K2CuF2Br2 (space group C2/m) was studied in r2SCAN+rVV10, where its maximum spin magnetic moment on a single atom equals 0.691 Bohr magnetons.

Lu4NbV3Si4 (space group I-42m) was studied in DFT-PBEsol (remark: doubtful), where its maximum spin magnetic moment on a single atom equals 0.126 Bohr magnetons.